Simulation summary

We ran HSE06 on r²SCAN geometries on an O atom (neighbours Ga at 1.90 Å (which has 3 O), Zn at 1.97 Å (4 O), In at 2.19 Å (5 O), In at 2.32 Å (5 O); 2.32 Å from the defect) at an O vacancy (charge +1; the missing O was bonded to 1 In, 1 Ga and 2 Zn; nearest metals Ga at 1.6 Å, In at 2.1 Å, Zn at 2.5 Å, Zn at 2.5 Å and Zn at 3.7 Å) in InGaZnO₄ (amorphous, quench rate = 3 K/ps) (remark: not checked against measurements; a learned potential made the glass; this form is never the stable one in HSE06) and found that its isotropic ¹⁷O hyperfine coupling is -71.2 MHz, its principal ¹⁷O hyperfine value (smallest in size) is -60.4 MHz, its principal ¹⁷O hyperfine value (middle in size) is -60.8 MHz and its principal ¹⁷O hyperfine value (largest in size) is -92.4 MHz.